First-principles data

La₂C₂IBr (Cm, no. 8), nanosheet, 1 layer | PBE+D4 (remark: doubtful: it includes the strain energy of another functional's geometry) | heat of formation -1.16 eV/atom
Zr₂InScN₄ (R3m, no. 160) | r²SCAN | density of states N(E) averaged over approximately E_F ± 0.4 eV 0.189 states/eV per atom
CaSr₃ (Pm3̄m, no. 221) | PBE | density of states N(E) averaged over approximately E_F ± 0.4 eV 1.274 states/eV per atom | intraband plasma frequency ω_p (isotropic average) 2.156 eV | ⟨ρλ⟩ (orientational average) 20.24 10⁻¹⁶ Ω m² | mixing enthalpy (reference states: Ca and Sr, both in space group Fm3̄m) 12.42 meV/atom
SnGe₃ (Cc, no. 9) | PBEsol | V/N 23.3 Å³ per atom
NaCuSe (P4/nmm), (100) surface, 6.0 Å film | revPBE | ionization potential 3.32 eV
PbCdSSe (R3m), (11-20) surface, 8.3 Å film | HSE06@PBE | E_vac − E_CBM 3.34 eV
Si2GeSn (R3m), (11-20) surface, 10.3 Å film, hydrogen-capped | PBE+D3 | ionization potential 4.55 eV
tungsten disilicide, thin (101)-oriented layer, about 9 Å thick, with Ge for the outermost Si | PBE | density of states N(E) averaged over approximately E_F ± 0.2 eV 0.434 states/eV per atom
gallium nitride, neutral V(N) center, 36-atom cell | LDA (remark: doubtful) | total spin magnetic moment of the cell 0.334 Bohr magnetons | largest single-site spin moment (m_max) 0.022 Bohr magnetons
ZrSiC₂ (P6₃mc, no. 186), neutral V(C) center (3-fold site), 32-atom cell | PBEsol | average outward breathing displacement of the defect's nearest neighbours 0.105 Å | maximum atomic displacement in the host lattice 0.252 Å
scheelite strontium tungstate (I4₁/a, no. 88), neutral Wᵢ center, 24-atom cell, from the pure elements | PBE (remark: doubtful: it includes the strain energy of another functional's geometry) | formation enthalpy 5.13 eV
VTiCN (R3m), (11-20) surface, 8.8 Å film | LDA | theoretical bandgap energy 0.00 eV